Simulation summary

With PET-OMat-S (machine-learned potential), we obtain for ordered Cd0.75Hg0.25S (No. 38) a mean lattice thermal conductivity at 300 K of 2.992 W/(m K) and a mean lattice thermal conductivity at 300 K with a single isotope of each element of 3.053 W/(m K).
Calculations on TaV2SiC4 (No. 156) (P = 4.5 GPa) with hybrid DFT (HSE06) yield a volume of 11 Å³ per atom.
Calculations on MgNiTh2N4 (Pmm2) with DFT (PBEsol) (remark: without LO-TO splitting) yield a highest zone-center phonon of 611 cm⁻¹.
With DFT (PBEsol), we obtain for ordered Sc3SiTe0.5Se1.5 (No. 5) (remark: doubtful: it relaxed to a cell whose proportions differ from the given one's by over 8%) a theoretical band gap of 0.0 eV.
With r²SCAN+D3(BJ), we obtain for RbNaMgO2 (No. 15) (+3% (001) biaxial strain, out-of-plane dimension fixed) a theoretical smallest direct gap of 3.230 eV.
Calculations on Bi2OS2 (No. 129) (strained +2.25% in shear between [001] and [100]) with rVV10 yield an energy relative to the unstrained cell of 0.470 meV/atom and a shear stress of 0.293 GPa.
Calculations on Pb2BiSbSe5 (No. 8) with hybrid DFT (HSE06) yield a theoretical band gap of 0.9 eV.
With DFT (r2SCAN), we obtain for Zn5S2Te3 (Imm2) a volume of 25 Å³ per atom.
With HISS, we obtain for cubic Ti3Sb a density of states within about 0.4 eV of the Fermi level of 1.153 states/eV per atom and a highest zone-centre vibration of the computed cell of 359.0 cm⁻¹.
With DFT (r2SCAN), we obtain for wurtzite CdTe (uniaxially strained by +0.5% along [0001]) an energy relative to the unstrained cell of 0.149 meV/atom and a uniaxial stress, positive in tension of 0.271 GPa.
With SCAN+rVV10, we obtain for TlSe-type In0.5Ga0.5Se a volume of 25 Å³ per atom.
Calculations on AsSCl (No. 11) with MACE-MPA-0+D3(BJ) (machine-learned potential) yield a formation energy of -0.5 eV per atom.